formula; space group; case; theory; result
A-site-ordered perovskite YCu₃Mn₄O₁₂; -; temperature: 300, mass of: Y, mass: 300.0; Boltzmann equation in r²SCAN+U, with Y's mass set to 300; "mean width of the phonons, as a share of their frequency, at 300 K by the Boltzmann equation in r2SCAN+U, with one element's mass changed 1.70 %; share of the lattice thermal conductivity that is tunnelling between modes at 300 K by the Boltzmann equation in r2SCAN+U, with one element's mass changed 11.00 %; share of the heat-carrying phonons' scattering that is by four-phonon collisions at 300 K by the Boltzmann equation in r2SCAN+U, with one element's mass changed 4.0 %; free path beyond which half of the heat is carried at 300 K by the Boltzmann equation in r2SCAN+U, with one element's mass changed 19.2 nm"
cubic Ba1 Bi3; Pm3̄m; -; r²SCAN+rVV10; formation energy -0.56 eV per atom